V₂Bi₄O₁₁ (space group #2), free holes by HSE06 + SOC → thermopower S with 1e+18 carriers/cm³ at 900 K 773 μV K⁻¹, thermopower S with 1e+19 carriers/cm³ at 900 K 574 μV K⁻¹, thermopower S with 1e+20 carriers/cm³ at 900 K 376 μV K⁻¹, thermopower S with 1e+21 carriers/cm³ at 900 K 181 μV K⁻¹
C₁₂H₁₄O₁₆Zn₃ (space group #2), conduction electrons by HSE06 + SOC (remark: The electrons are so heavy that they may hop rather than move in bands, which the calculation assumes) → thermopower S with 1e+18 carriers/cm³ at 900 K -797 μV K⁻¹, thermopower S with 1e+19 carriers/cm³ at 900 K -599 μV K⁻¹, thermopower S with 1e+20 carriers/cm³ at 900 K -400 μV K⁻¹, thermopower S with 1e+21 carriers/cm³ at 900 K -200 μV K⁻¹